{"formula": "MgGaSnN3", "sg": "Cc", "case": "neutral Ga-on-Sn antisite, 36-atom cell", "xc": "DFT-HSE06", "remark": "doubtful: a missing or small moment may come from starting with too little spin, or none", "calculated widest gap near the Fermi level [eV]": 2.418, "calculated gap between filled and empty levels [eV]": 0.000}
{"formula": "Ca2Mn2P2N(010) slab", "sg": "C2/m, no. 12", "case": "d_slab = 7.4 Å", "xc": "PBEsol+DMFT", "largest lasting moment of a d shell in the paramagnet [μB]": 2.465, "largest instantaneous moment of a d shell [μB]": 2.910}